Calculated properties

Calculations on La-site Co in hexagonal La2O3 (charge -2, spin 1, about C1 symmetry, nucleus: La with 7 O at 2.38 to 2.76 Å, 4.78 Å from the atom with the most spin) with DD-PBE0 on HSE06 geometries yield a local spin population from Voronoi analysis of 0.002 electrons.
Calculations on Si-site Cd in 4H-SiC (P63mc) (4H polytype, charge +1, spin 3/2, on the hexagonal site of Si, about C3v symmetry, nucleus: Si with 4 C at 1.86 to 1.89 Å, 1.86 Å from the atom with the most spin, mean of 6 alike) with DD-PBE0 on HSE06 geometries yield a local spin population from Voronoi analysis of 0.009 electrons.
Calculations on an O monovacancy paired with Al-site La in alpha-Al2O3 (R-3c) (charge +1, spin 1/2, about C1 symmetry, nucleus: La with 10 O at 2.15 to 3.00 Å, part of the defect, 2.99 Å from the atom with the most spin) with DD-PBE0 on HSE06 geometries yield a local spin population from Voronoi analysis of 0.221 electrons.
Calculations on Hf-site W paired with Hf-site Si in ordered Hf0.5Zr0.5O2 (Pc) (polar orthorhombic phase, Hf and Zr in alternate (001) planes, charge -1, spin 3/2, about C1 symmetry, nucleus: W with 6 O at 2.06 to 2.18 Å, part of the defect and with the most spin) with r2SCAN on HSE06 geometries yield a local spin population from Voronoi analysis of 2.131 electrons.
With r2SCAN on HSE06 geometries, we obtain for Si-site Zr paired with O-site F in alpha-quartz SiO2 (P3221) (charge 0, spin 1/2, about C1 symmetry, nucleus: F with 1 Si at 1.69 Å and 1 Zr at 2.24 Å, part of the defect, 2.24 Å from the atom with the most spin) (remark: this charge is never the stable one) a local spin population from Voronoi analysis of 0.105 electrons.
With HSE06 hybrid DFT, we obtain for N on O's site next to Nb on Hf's site in monoclinic HfO2 (P21/c) (charge +1, spin 1/2, on the O site with 3 Hf at a mean 2.08 Å, about C1 symmetry, nucleus: Hf with 6 O at 2.02 to 2.25 Å and 1 N at 2.23 Å, 2.23 Å from the atom with the most spin) (remark: this charge is never the stable one) a local spin population from Voronoi analysis of -0.006 electrons, a l = 1 component of the spin population in the atom's PAW sphere of -0.001 electrons and a d-orbital spin population in the atom's PAW sphere of -0.008 electrons.
Calculations on Si-site P paired with Hf-site La in HfSiO4 (I41/amd) (charge +1, spin 1/2, about C2v symmetry, nucleus: Si with 4 O at 1.61 to 1.62 Å, 4.18 Å from the atom with the most spin, mean of 2 alike) with DD-PBE0 on HSE06 geometries yield a local spin population from Voronoi analysis of -0.004 electrons.
With DD-PBE0 on HSE06 geometries, we obtain for Si-site Mg paired with N-site C in β-Si3N4 (P63/m) (charge 0, spin 1/2, on the N site with 3 Si at a mean 1.73 Å, about C1 symmetry, nucleus: Si with 3 N at 1.71 to 1.73 Å and 1 C at 1.91 Å, 1.91 Å from the atom with the most spin, the lower in isotropic coupling's size of 2 such) a local spin population from Voronoi analysis of 0.006 electrons.
With r2SCAN on HSE06 geometries, we obtain for Se at a substitutional site paired with Sb at a substitutional site in diamond cubic Si (charge 0, spin 1/2, about C3v symmetry, nucleus: Si with 4 Si at 2.35 to 2.36 Å, 3.86 Å from the atom with the most spin, mean of 3 alike) (remark: probably depends on the cell's size) a local spin population from Voronoi analysis of 0.011 electrons.
Calculations on Si-site Cd in zinc-blende Si0.5Ge0.5 (F-43m) (an ordered alloy, charge 0, spin 1, about C3v symmetry, nucleus: Si with 4 Ge at 2.37 to 2.41 Å, 4.79 Å from the atom with the most spin, mean of 3 alike) with PBEsol on HSE06 geometries (remark: the ground state is unsure; probably depends on the cell's size) yield a local spin population from Voronoi analysis of 0.015 electrons.
Calculations on a P monovacancy paired with Ga-site Si in zinc-blende GaP (charge -1, spin 1/2, about C1 symmetry, nucleus: P with 4 Ga at 2.35 to 2.41 Å, 2.41 Å from the atom with the most spin) with DD-PBE0 on HSE06 geometries (remark: a lower, rearranged state exists) yield a local spin population from Voronoi analysis of 0.070 electrons.
With HSE06 hybrid DFT, we obtain for In on P's site in zinc-blende InP (F-43m) (charge +3, spin 1/2, about Cs symmetry, nucleus: In with 4 P at 2.54 to 2.57 Å, 6.52 Å from the atom with the most spin, mean of 2 alike) (remark: this charge is never the stable one) a local spin population from Voronoi analysis of 0.008 electrons, a s-orbital spin population in the atom's PAW sphere of 0.001 electrons, a l = 1 component of the spin population in the atom's PAW sphere of 0.006 electrons and a d-orbital spin population in the atom's PAW sphere of 0.003 electrons.